DFT results

monoclinic IrNiGe2 (space group P2_1/m), (010) slab, 3.6 Å thick layer / GGA-PBEsol / average nearest-neighbor distance: 2.352 angstrom / film thickness (nucleus to nucleus): 3.023 angstrom / shortest interatomic distance: 2.309 angstrom
triclinic Al3InP2O10 (space group P1) / SevenNet-l3i5+D3(BJ) (machine-learned potential) / G_VRH: 69.38 GPa / Young's modulus E in the Hill approximation: 170.5 GPa / frequency of the highest optical mode at Γ in the computed cell: 1075 cm⁻¹ / enthalpy of mixing ΔH_mix from the P-1 end members In2PO5 and Al2PO5: -122.4 meV atom⁻¹ / Poisson's ratio (Voigt–Reuss–Hill average): 0.229 / longitudinal wave speed c_L in a polycrystal: 6.891 km/s
SnSSe (space group P63mc), sheet, 4 layers / LDA (remark: doubtful) / ionization energy: 6.5 eV
tetragonal SnSiO4 (space group P-42_1m), (100) slab, 8.9 Å thick layer / GGA-PBEsol / average nearest-neighbor distance: 1.798 angstrom / film thickness (nucleus to nucleus): 8.772 angstrom / shortest interatomic distance: 1.683 angstrom
orthorhombic Sc3Al2N5 (space group Immm), (010) slab, 6.6 Å thick layer / WC / ionization energy: 3.8 eV
orthorhombic MgCdZn2O4 (space group Amm2), (010) slab, 11.8 Å thick layer / PBEsol+D3 / work function: 5.4 eV
beta-PbO (space group Pbcm), sheet, 1 layer / LDA / EA: 2.5 eV
monoclinic LuTaO4 (space group P2/c), (001) slab, 10.5 Å thick layer / GGA-PBEsol / ionization energy: 6.6 eV
monoclinic Hf3TiS8 (space group P2/m), 2D sheet, 1-layer / LDA / calculated E_gap: 0.6 eV
orthorhombic Na2MnCl4 (space group Pbam), (010) slab, 17.6 Å thick layer / r²SCAN / EA: 2.6 eV
monoclinic ScGaO3 (space group C2/m) / GGA-PBEsol / average nearest-neighbor distance around Ga (CN = 4): 1.858 angstrom
monoclinic Pb3ZrHf2O9 (space group Cm) / GGA-PBE / calculated E_gap: 3.1 eV